PdNaKS2 (space group Cmc21), neutral missing Na atom (v_{Na}), supercell size: 50 atoms by r²SCAN+D3(BJ) => theoretical largest energy gap near the Fermi level 1.330 eV, theoretical E_gap (HOMO-LUMO) 0.000 eV